DFT-r2SCAN predicts that Sr3Mg7Pt4 (No. 12) has an electrons per atom (filled shells, Pt 5d) of 9.5 and a band centre from the Fermi level (filled shells, Pt 5d) of -3.13 eV.

DFT-r2SCAN predicts that ZnGa5Al2 (No. 2) has an electrons per atom (filled shells, Zn 3d) of 9.9, a band centre from the Fermi level (filled shells, Zn 3d) of -7.85 eV, an electrons per atom (filled shells, Ga 4s) of 1.2, a band centre from the Fermi level (filled shells, Ga 4s) of -5.59 eV, an electrons per atom (filled shells, Ga 4p) of 2.0 and a band centre from the Fermi level (filled shells, Ga 4p) of -4.55 eV.

DFT-r2SCAN predicts that CaPd8Zn4 (I4/mmm) has an electrons per atom (filled shells, Pd 4d) of 9.5, a band centre from the Fermi level (filled shells, Pd 4d) of -2.66 eV, an electrons per atom (filled shells, Zn 3d) of 10 and a band centre from the Fermi level (filled shells, Zn 3d) of -7.26 eV.

r2SCAN+rVV10 gives Pd3VTe4 (No. 215) an electrons per atom (filled shells, Te 5p) of 4.2 and a band centre from the Fermi level (filled shells, Te 5p) of -3.31 eV.

DFT-r2SCAN gives Li4Y5Tl4 (No. 87) an electrons per atom (filled shells, Y 4d) of 1.9, a band centre from the Fermi level (filled shells, Y 4d) of -1.43 eV, an electrons per atom (filled shells, Tl 6s) of 1.4, a band centre from the Fermi level (filled shells, Tl 6s) of -6.85 eV, an electrons per atom (filled shells, Tl 6p) of 2.8 and a band centre from the Fermi level (filled shells, Tl 6p) of -1.42 eV.

DFT-r2SCAN gives Y5Fe2Bi (No. 140) an electrons per atom (filled shells, Bi 6p) of 3.9 and a band centre from the Fermi level (filled shells, Bi 6p) of -3.06 eV.

r2SCAN+rVV10 predicts that Y8ZnTe4S3 (No. 166) has an electrons per atom (filled shells, Y 4d) of 2.2, a band centre from the Fermi level (filled shells, Y 4d) of -3.01 eV, an electrons per atom (filled shells, Zn 3d) of 9.9, a band centre from the Fermi level (filled shells, Zn 3d) of -7.16 eV, an electrons per atom (filled shells, Te 5s) of 1.6 and a band centre from the Fermi level (filled shells, Te 5s) of -12.47 eV.

DFT-r2SCAN predicts that UNF (P4/nmm) has an electrons per atom (filled shells, F 2p) of 5.5 and a band centre from the valence band top (filled shells, F 2p) of -6.78 eV.